Calculated properties

α-cristobalite SiO2(101) slab with single (Q3) silanols at a coverage of 4.9 nm⁻², Cl atom (in C2H5Cl3W; bonded to W; accepting an H bond from O; one of 3 alike) of the adsorbed product of the step O-WCl4* + BEt3 → O-WEtCl3* + BEt2Cl (earlier: WCl5 binds at O-H and loses Cl as HCl), surface coverage 0.61 nm⁻² by r2SCAN on r2SCAN+rVV10 geometries (remark: the product may have lower forms) → atoms-in-molecules (AIM) charge on Cl in the ground state -0.55 e, atoms-in-molecules (AIM) charge on Cl with the core vacancy present and its charge counted 0.08 e, ΔN_Bader of the adsorbate (core-hole state minus ground state, overestimates charge transfer) 0.16, difference between the highest and lowest initial-state Cl 2p3/2 shifts of like atoms 0.46 eV
adsorbate-free Ni (111) facet, Cl atom (bonded to 3 Ni of the surface) of the adsorbed product of the step MoO2Cl2 → MoO2Cl* + Cl*, surface coverage 1.20 nm⁻² by r2SCAN on r2SCAN+rVV10 geometries (remark: the product may have lower forms) → atoms-in-molecules (AIM) charge on Cl in the ground state -0.49 e, atoms-in-molecules (AIM) charge on Cl with the core vacancy present and its charge counted -0.03 e, ΔN_Bader of the adsorbate (core-hole state minus ground state, overestimates charge transfer) 0.61